W$_{3}$SeS in Cmcm, #63 was studied in rev-vdW-DF2 (remark: doubtful: it includes the strain energy of another functional's geometry), where its energy of mixing from W3S2 and W3Se2 in the I4/mmm structure equals 1.335 meV/atom.
Within rev-vdW-DF2, W$_{6}$Se$_{3}$S in Amm2, #38 (remark: doubtful: it includes the strain energy of another functional's geometry) is found to have an energy of mixing from W3S2 and W3Se2 in the I4/mmm structure of 16.50 meV/atom.